First-principles data

Calculations on ZrRu₃O₈ (Immm) (double counting: following, kelvin: 600, wavelength: 633) with r2SCAN+DMFT at 600 K with no U on the anions, paramagnetic, from the conductivity under 0.5 eV yield a ħω_p (DMFT, σ(ω) integrated from 0 to 0.5 eV) of 3.48 eV. With r2SCAN+DMFT at 600 K with no U on the anions and a fixed double counting, paramagnetic, from the conductivity under 0.5 eV, we obtain for Ni₂GaS₃ (Cc) (double counting: fixed, kelvin: 600, wavelength: 633) a ħω_p (DMFT, σ(ω) integrated from 0 to 0.5 eV) of 3.63 eV.